DFT results

orthorhombic lithium bismuthide (Li<sub>3</sub>Bi) (No. 71) by LAK => computed band gap 0.49 eV; vs experimental value: Li3Bi (Fm-3m): band gap = 0.7 eV (thermal gap)